First-principles data

Within optB88-vdW//rev-vdW-DF2, the reaction Ru(CH2CHCH2)2(cod)(g) → Ru(s) + 17/2 C(s) + 11/2 CH4(g) (cod: 1,5-cyclooctadiene) (remark: this method missed its lab check, putting depositions too far uphill) is found to have a reaction energy without zero-point or thermal corrections of -6.31 eV, a free energy of reaction, ΔGr, at 200 °C and a partial pressure of 1 bar for each gas of -9.70 eV, a free energy of reaction, ΔGr, at 300 °C and a partial pressure of 1 bar for each gas of -10.33 eV and a free energy of reaction, ΔGr, at 400 °C and a partial pressure of 1 bar for each gas of -10.94 eV. Within transition-state theory on optB88-vdW//r²SCAN+rVV10, MoOCl4 adsorbed on a-MoO3 surface (4.1 OH nm⁻²) representing the native oxide of molybdenum (1.46 nm² periodic slab model) (remark: not checked against measurements; one patch of a glass that a learned potential made) is found to have a molecular desorption activation energy from the local Arrhenius slope at 250 °C of 0.87 eV, a log10(k_des/s⁻¹) for molecular desorption at 150 °C of 6.7, a log10(k_des/s⁻¹) for molecular desorption at 250 °C of 8.7, a log10(k_des/s⁻¹) for molecular desorption at 350 °C of 10.0 and a log10(k_des/s⁻¹) for molecular desorption at 450 °C of 11.0. Within transition-state theory on optB88-vdW//r²SCAN+rVV10, the reaction O-H* + Hf(NMe2)4 → O-Hf(NMe2)3* + HNMe2 (Hf(NMe2)4 = tetrakis(dimethylamido)hafnium) at a full inhibitor layer of butylphosphonic acid (bound by BuPO3H2 + OH* → PC4H10O3* + H2O; 3.3 per nm²), less one molecule per cell, on amorphous HfO2 with 6.7 OH per nm² (1.19 nm² cell, gas at 10 Pa) (remark: not checked against measurements; one patch of a glass that a learned potential made; other bonds change too; with estimated vibrations) is found to have a log10 of the site-normalized net reaction rate in s⁻¹ at 150 °C, with competing channels neglected of 4.1, a log10 of the site-normalized net reaction rate in s⁻¹ at 250 °C, with competing channels neglected of 3.8 and a log10 of the site-normalized net reaction rate in s⁻¹ at 350 °C, with competing channels neglected of 2.4. the gas-phase reaction B(OtBu)3 → B(OH)(OtBu)2 + Me2C=CH2 was studied in ωB97M-V//PBE0-D3(BJ) (remark: not checked against measurements), where its reaction enthalpy at 298 K equals 60.7 kJ/mol, its ΔG_rxn at 298 K and 1 bar equals 2 kJ/mol, its ΔG_rxn at 500 K and 1 bar equals -40 kJ/mol and its ΔG_rxn at 700 K and 1 bar equals -82 kJ/mol. Within rev-vdW-DF2, the elementary step cyclo[C(CH(CH3)2)CH2CH2C(CH3)CHCH]* -> cyclo[C(CH(CH3)2)CHCH2C(CH3)CHCH]* + H* on the Ru(10-15) surface (remark: this method missed its lab check) is found to have a forward activation barrier from the adsorbed reactant of 0.17 eV and an apparent activation energy relative to the gas-phase reactant of -3.10 eV. brookite TiO2:Sn (4 Sn_Ti in 8 f.u.) (single stress-free SQS cell, P1) was studied in HSE06 on r²SCAN+rVV10 geometries (remark: not checked against measurements; the brookite cell's phonons weren't tested), where its calculated band gap equals 4.35 eV. An N atom (in C5H15N2Si; bonded to 2 C and Si) of reacted SiMe2(NMe2)2 (split into C5H15N2Si (on Mo) and CH3 (on Mo)) on pristine molybdenum (110) substrate (surface coverage 0.89 nm⁻²) was studied in r²SCAN+rVV10 (remark: other products may be lower), where its N–C bond length equals 1.45 angstrom, its N–Si bond length equals 1.74 angstrom and its z coordinate relative to the highest non-hydrogen atom of the slab without adsorbate equals 3.7 angstrom. V_OH defect (one H inside an O vacancy) in a-In-Ga-Zn-O with In:Ga:Zn = 3:1:1 (site-averaged) was studied in HSE06 + transition-state theory with r²SCAN prefactors (remark: a learned potential made the glass; not checked against measurements; in r2SCAN it would probably ionise first at some sites), where its log10 rate constant (s⁻¹) at 100 °C for M–H → M′–H transfer over the lowest barrier, q = +1 equals -5.4, its log10 rate constant (s⁻¹) at 250 °C for M–H → M′–H transfer over the lowest barrier, q = +1 equals -0.1 and its log10 rate constant (s⁻¹) at 400 °C for M–H → M′–H transfer over the lowest barrier, q = +1 equals 2.9. A Zn atom (neighbours O at 1.91, 2.06, 2.06 and 2.22 Å; H at 1.61 Å; nearest metal In at 2.94 Å; 1.61 Å from the defect) at interstitial H (charge 0; as H on metal; nearest metals Zn at 1.6 Å, In at 2.0 Å, Zn at 2.5 Å, Zn at 2.7 Å and Ga at 3.0 Å) in am-InGaZnO4 was studied in HSE06 on r²SCAN geometries (remark: a learned potential made the glass; the structure isn't a minimum in HSE06; this form is never the stable one in HSE06), where its s contribution to the local spin moment in the PAW sphere equals -0.001 electrons, its spin-up minus spin-down p occupancy of the atom's PAW sphere equals -0.003 electrons and its d-projected spin population within the atomic PAW sphere equals 0.088 electrons. An O atom (bonded to 4 In; 3.94 Å from the defect) at an O vacancy (charge 0; the missing O was bonded to 3 In and 1 Zn; nearest metals In at 1.8 Å, Zn at 1.8 Å, In at 2.5 Å, In at 3.1 Å and Zn at 3.6 Å) in amorphous In-Ga-Zn oxide (In:Ga:Zn = 4:2:3) was studied in LAK on r²SCAN geometries (remark: such values missed their lab check; a learned potential made the glass), where its C_Q (e²qQ/h) of ¹⁷O equals 2.10 MHz. Within scalar-relativistic r²SCAN, the oxygen–tin neutral-atom pair in isolation (lowest state found, V(r)/(Z_1Z_2e²/4πε_0r)) (remark: not checked against measurements) is found to have a V(r)/[Z₁Z₂e²/(4πε₀r)] at a separation of 1.1 Å of 0.00725, a V(r)/[Z₁Z₂e²/(4πε₀r)] at a separation of 1.2 Å of 0.00423, a V(r)/[Z₁Z₂e²/(4πε₀r)] at a separation of 1.3 Å of 0.00204, a V(r)/[Z₁Z₂e²/(4πε₀r)] at a separation of 1.4 Å of 0.000514, a V(r)/[Z₁Z₂e²/(4πε₀r)] at a separation of 1.5 Å of -0.000511 and a V(r)/[Z₁Z₂e²/(4πε₀r)] at a separation of 1.6 Å of -0.00117. gaseous Ru(allyl) (name: (allyl)ruthenium) was studied in ωB97X-D3(BJ), where its Hirshfeld partial charge on ruthenium equals 0.30 e, its total Hirshfeld charge of the allyl fragment equals -0.30 e, its Hirshfeld atomic spin population of ruthenium equals 1.01 and its Hirshfeld spin population on the allyl ligand equals -0.01. Within RPBE, the Σ29 (520)[001] symmetric tilt grain boundary in bcc W (remark: not checked against measurements) is found to have a work of separation of 4.62 J m-2. The reaction Ta(NMe2)5 → C10H29N5Ta* + H* (by C-H scission; Ta(NMe2)5 = pentakis(dimethylamido)tantalum) at a full inhibitor layer of acetylacetone (enol) (bound by Hacac → C5H7O2* + ½ H2; 2.7 per nm²) on clean (111) surface of copper (cell footprint 1.48 nm², gas pressure set to 10 Pa) was studied in transition-state theory on rev-vdW-DF2//r²SCAN+rVV10 (remark: not checked against measurements; an unconfirmed saddle; the inhibitors move aside, over an unknown barrier; with estimated vibrations), where its Arrhenius activation energy Ea with the adsorbed state as initial state, T = 250 °C equals 1.37 eV, its log10 of the first-order rate constant for reaction of the adsorbed species, in s⁻¹, at 250 °C equals 0.9 and its log10 of the probability of reaction per gas-surface collision at 250 °C equals -14.3. A surface F atom (bonded to Si; 0.5 Å below the surface's top heavy atom; one of 4 alike) of α-cristobalite SiO2(101) surface with 4.9 F atoms per nm² was studied in PBEsol ΔSCF on r²SCAN+rVV10 geometries (remark: its lab check passed, but had no case like this), where its EB(F 1s) (E_vac = 0, calibrated to one experimental line) equals 693.27 eV. Within r²SCAN+rVV10, (0001)-oriented wurtzite Al0.67Sc0.33N between shorted (111)-oriented aluminum electrodes (12 cation planes thick, ordered alloy with zigzag chains of the rarer cation, fcc Al strained to fit the film, abrupt single-domain model, at the interface that the polarization points toward) (remark: not checked against measurements; an electrode reconstructed) is found to have an Al(film)–Al(electrode) contacts per unit interface area of 3.6 per nm², a shortest contact length between film Al and electrode Al atoms of 2.73 angstrom, a d_avg for Al_film–Al_electrode contacts of 2.73 angstrom, a number of contacts from film Sc to electrode Al, normalized by interface area of 10.9 per nm², a closest Sc(film)···Al(electrode) contact of 3.06 angstrom and a mean contact distance between the film's scandium and the electrode's aluminum atoms of 3.13 angstrom. Within r²SCAN+rVV10//rev-vdW-DF2, SiClI2* → SiI2* + Cl* on the Si-terminated TaSi2(10-12) surface (remark: the same calculation in rev-vdW-DF2 missed its lab check) is found to have a forward activation barrier from the adsorbed reactant of 0.37 eV. Ti(N(CH3)2)2Cl2* + AlCl3* → Ti(N(CH3)2)2Cl* + AlCl4* on the Al-terminated Al3Ti(110) surface was studied in optB88-vdW//rev-vdW-DF2 (remark: the same calculation in rev-vdW-DF2 missed its lab check; further bonds break past the saddle), where its ΔE‡ from the separately adsorbed reactants equals 0.72 eV. Within ωB97M-V/C-PCM//B3LYP-D4, the aqueous cleavage of the Si-Cl bond of Si(OSiH3)3-Cl (a cluster model of SiO2 with leftover Cl) by HF (with 3 extra water molecules treated explicitly, 1 mol L⁻¹ etchant, direct pathway involving no adduct) (remark: this method missed its lab check) is found to have a Gibbs free energy of activation ΔG‡ at 25 °C for the greatest climb from the reactants or any previously reached minimum of 63.0 kJ/mol and a log10 of the per-bond transition state theory rate in s⁻¹ at 25 °C in 1 M etchant of 1.8. Within r²SCAN+rVV10, a surface Si atom (bonded to 3 Co and 2 Si, and to N of the adsorbate; level with the adsorbate-free surface's top heavy atom) beside reacted SiH(NMe2)3 (split into C6H18N3Si (on Co and Si) and H (on Co)) on adsorbate-free (111) surface of CoSi2 with Si/Co/Si as its top three atomic layers (surface coverage 0.91 nm⁻²) (remark: other products may be lower) is found to have a distance from Si to its nearest bonded Co neighbour of 2.26 angstrom, a longest Si-Co bond distance of 2.29 angstrom, a min. Si-Si bond distance of 2.59 angstrom, a d_max(Si–Si) of 2.61 angstrom and a Si(surface)-N(adsorbate) bond distance of 2.01 angstrom. Randomly located silicon vacancy defects (V_Si) in hexagonal VSi2 [P6_222] (concentration 9% on the silicon sublattice, 5.8 per 100 sites overall, frozen ions, orientationally averaged) was studied in r²SCAN + Kubo-Greenwood on PBEsol geometries (remark: not checked against measurements; the host has few or slow carriers, so it may be off severalfold), where its residual resistivity ρ0 equals 169 micro-ohm cm and its residual resistivity per unit defect concentration equals 29 μΩ cm per % of sites. gaseous Ir(Me-amd)(cod) (name: (1,5-cyclooctadiene)(N,N'-dimethylacetamidinato)iridium) was studied in ωB97M-V without VV10//ωB97X-D3(BJ) (remark: not checked against measurements), where its rotationally averaged electronic polarisability in the static limit equals 28.3 Å^3. the gas-phase reaction MoF6 + Si(NH2)(OSiH3)3 → Mo(NHSi(OSiH3)3)F5 + HF (second reactant: a molecular model of an amino group on oxide; surface modeled: silicon oxynitride) was studied in PW6B95-D3(BJ)//ωB97X-D3(BJ) (remark: not checked against measurements), where its ΔH‡(298 K) relative to separated reactants on the singlet surface equals 56.9 kJ/mol. the abstraction WO2Cl2(g) + SiH3(g) → WO2Cl(g) + SiH3Cl(g) was studied in transition-state theory with Eckart tunneling on PBE0-D3(BJ)//ωB97X-D3(BJ) (remark: not checked against measurements; overstated, as the saddle lies below the reactants; strong spin-orbit coupling is left out), where its log₁₀ of the second-order rate constant (cm³ molecule⁻¹ s⁻¹) in the infinite-pressure limit at 100 °C equals -11.6, its log₁₀ of the second-order rate constant (cm³ molecule⁻¹ s⁻¹) in the infinite-pressure limit at 200 °C equals -12.0, its log₁₀ of the second-order rate constant (cm³ molecule⁻¹ s⁻¹) in the infinite-pressure limit at 300 °C equals -12.2 and its log₁₀ of the second-order rate constant (cm³ molecule⁻¹ s⁻¹) in the infinite-pressure limit at 400 °C equals -12.4.